{"formula": "Tb/ZnS(110) metal-semiconductor junction", "xc": "r2SCAN with HSE06 band edges", "remark": "this method failed a lab check: a barrier's change between two contacts on one III–V crystal; this method failed a lab check: a barrier's change between two nitrides or other such compounds on Si or Ge; 4f levels left out", "electron Schottky barrier [eV]": 1.14, "hole Schottky barrier [eV]": 2.21}
{"formula": "Nb(110)/RbIO3(11-20) Schottky contact", "xc": "r2SCAN+rVV10 with HSE06 band edges", "remark": "this method failed a lab check: a barrier's change between two metals on one substrate", "electron Schottky barrier [eV]": 1.49, "hole Schottky barrier [eV]": 2.10}
{"formula": "Ti2AlC(0001)/AlF3(0001) Schottky contact", "xc": "r2SCAN+rVV10 with HSE06 band edges", "remark": "this method failed a lab check: a barrier's change between two metals on one substrate", "electron Schottky barrier [eV]": 2.08, "hole Schottky barrier [eV]": 8.67}
{"formula": "F-43m GaP(100) on I4/mmm Sr2TiO4(001)", "xc": "r2SCAN+rVV10", "work of interfacial separation [J/m^2]": 1.23, "shortest nearest-neighbor distance across the interface [Å]": 1.90, "interface dipole potential [eV]": 2.98}
{"formula": "Cs2P3(001) deposited on rhombohedral Al2O3(01-12)", "xc": "r2SCAN+rVV10 with HSE06 band edges", "valence band offset ΔE_v (positive if lower in Al2O3) [eV]": 6.14, "conduction band offset ΔE_c (positive if lower in Al2O3) [eV]": -0.666}
{"formula": "CuGaS2(110) with a MgTiO3(10-14) overlayer", "xc": "r2SCAN+rVV10", "work of interfacial separation [J/m^2]": 0.899, "shortest nearest-neighbor distance across the interface [Å]": 1.90, "interface dipole potential [eV]": -0.825}
{"formula": "Fd-3m SrPd2(100) on Fm-3m HfN(100)", "xc": "r2SCAN+rVV10", "work of interfacial separation [J/m^2]": 2.03, "shortest nearest-neighbor distance across the interface [Å]": 2.29, "CPD [eV]": 1.68}
{"formula": "AlNbO4(20-1) with a Pt(111) overlayer, coincidence cell 3", "xc": "r2SCAN+rVV10", "shortest nearest-neighbor distance across the interface [Å]": 2.04, "interface dipole potential [eV]": 0.994}
{"formula": "Ba2SnO4(001) with a cubic GeTe(100) overlayer, coincidence cell 2", "xc": "r2SCAN+rVV10", "work of interfacial separation [J/m^2]": 0.637, "shortest nearest-neighbor distance across the interface [Å]": 1.80, "interface dipole potential [eV]": 2.23}
{"formula": "Fe3Al2Si3(001) with an A15 W(111) overlayer", "xc": "r2SCAN+rVV10", "shortest nearest-neighbor distance across the interface [Å]": 2.27, "interface dipole potential [eV]": 0.0417}
{"formula": "zinc-blende BN(110) with a HfSe2(0001) overlayer", "xc": "r2SCAN+rVV10", "work of interfacial separation [J/m^2]": 0.309, "shortest nearest-neighbor distance across the interface [Å]": 3.26, "interface dipole potential [eV]": 0.113}
{"formula": "Ca3Mn on amorphous HfSiO4", "xc": "r2SCAN with HSE06 band edges", "remark": "a learned potential made the glass; doubtful", "hole Schottky barrier [eV]": 5.26}
{"formula": "amorphous Hf0.5Si0.5O1.45N0.36/GaN gate stack", "xc": "r2SCAN with hybrid band edges", "remark": "a learned potential made the glass", "hole injection barrier [eV]": -0.0130}
{"formula": "PrCuAl3", "sg": "#107", "xc": "r²SCAN", "r²SCAN adhesion energy per unit area on aluminum (111) [J/m^2]": 1.88}
{"formula": "junction between GaAs and InAlAs (43.75% In), pseudomorphic on GaAs(001)", "xc": "HSE06 + spin-orbit coupling", "conduction band offset ΔE_c (positive if lower in GaAs) [eV]": 0.191, "valence band offset ΔE_v (positive if lower in In0.4375Al0.5625As) [eV]": 0.174, "theoretical bandgap of GaAs [eV]": 1.30, "theoretical bandgap of In0.4375Al0.5625As [eV]": 1.67}
{"formula": "Nb21S8(110) with a PtSe2(0001) overlayer", "xc": "r2SCAN+rVV10", "work of interfacial separation [J/m^2]": 2.92, "shortest nearest-neighbor distance across the interface [Å]": 2.45, "CPD [eV]": 1.30}